{"compound": "Y₆In₂CO", "space_group": "Fm3̄m", "method": "DFT-r2SCAN", "reflectance at 450 nm [%]": 52, "reflectance at 550 nm [%]": 50, "reflectance at 633 nm [%]": 54, "reflectance at 650 nm [%]": 53}
{"compound": "Mg-Au-Ga compound Mg₅Au₄Ga", "space_group": "P4/mmm", "method": "DFT-r2SCAN", "reflectance at 450 nm [%]": 85, "reflectance at 550 nm [%]": 88, "reflectance at 633 nm [%]": 88, "reflectance at 650 nm [%]": 88}
{"compound": "Ca-Y-Bi compound CaY₄Bi₅", "space_group": "Immm", "method": "r2SCAN+rVV10", "reflectance at 450 nm [%]": 37, "reflectance at 550 nm [%]": 33, "reflectance at 633 nm [%]": 34, "reflectance at 650 nm [%]": 35}
{"compound": "Ti-Zn-Al compound TiZnAl₂", "space_group": "P4/mmm", "method": "DFT-r2SCAN", "reflectance at 450 nm [%]": 48, "reflectance at 550 nm [%]": 55, "reflectance at 633 nm [%]": 50, "reflectance at 650 nm [%]": 50}
{"compound": "Hf-Zn-Ga compound Hf₂ZnGa₃", "space_group": "Cmmm", "method": "DFT-r2SCAN", "reflectance at 450 nm [%]": 52, "reflectance at 550 nm [%]": 51, "reflectance at 633 nm [%]": 52, "reflectance at 650 nm [%]": 52}
{"compound": "neptunium manganese germanide (NpMn₂Ge₂)", "space_group": "I4/mmm", "method": "DFT-r2SCAN", "reflectance at 450 nm [%]": 45, "reflectance at 550 nm [%]": 48, "reflectance at 633 nm [%]": 49, "reflectance at 650 nm [%]": 49}
{"compound": "Mg-In-Ga compound Mg₉InGa₂", "space_group": "P4/mmm", "method": "DFT-r2SCAN", "reflectance at 450 nm [%]": 81, "reflectance at 550 nm [%]": 80, "reflectance at 633 nm [%]": 83, "reflectance at 650 nm [%]": 83}
{"compound": "ordered Hf₀.₅Ti₂.₅Fe₂", "space_group": "P4/mmm", "method": "DFT-r2SCAN", "reflectance at 450 nm [%]": 57, "reflectance at 550 nm [%]": 57, "reflectance at 633 nm [%]": 58, "reflectance at 650 nm [%]": 57}